Task: estimate the BEEF-vdW on rescaled rev-vdW-DF2 geometries result for Ge-for-Si substitution at one site 5.1 Å below the Si-terminated C49-TiSi2(021) surface (axes a < c < b) (remark: the same calculation in rev-vdW-DF2 missed its lab check on pure metals; the real surface would probably be partly covered by its own adatoms).
Answer: reaction energy ΔE for host + Ge(s) → Ge-substituted host + Si(s) 0.39 eV

Q: What does rev-vdW-DF2 give for a single Zr_Si defect in the first atomic layer of Ni/Si-terminated NiSi(010) (b < a < c setting) (remark: this method missed its lab check on pure metals)?
A: The reaction energy ΔE for host + Zr(s) → Zr-substituted host + Si(s) is -0.32 eV and the solute segregation energy (zero at the corresponding site 5.0 Å deep, negative where this site is more stable) is -1.24 eV.

Q: What does RPBE on rescaled rev-vdW-DF2 geometries give for B in place of one Ti atom 0.8 Å below the Si/Ti-terminated TiSi(210) surface (axes b < c < a, B relaxes off the site) (remark: the same calculation in rev-vdW-DF2 missed its lab check on pure metals)?
A: The ΔE for host + BH3(g) → host with B in place of one Ti + 3/2 H2(g) + Ti(s) is 2.31 eV and the solute segregation energy (zero at the corresponding site 5.1 Å deep, negative where this site is more stable) is -0.60 eV.

Q: What does RPBE on rescaled rev-vdW-DF2 geometries give for ferromagnetic Ni(111) with one Ni atom at a depth of 2.0 Å replaced by Ta (remark: the same calculation in rev-vdW-DF2 missed its lab check on pure metals)?
A: The E_sub (Ta from Ta(s), Ni to FM Ni(s)) is -1.16 eV and the solute segregation energy (zero at the corresponding site 4.0 Å deep, negative where this site is more stable) is -0.28 eV.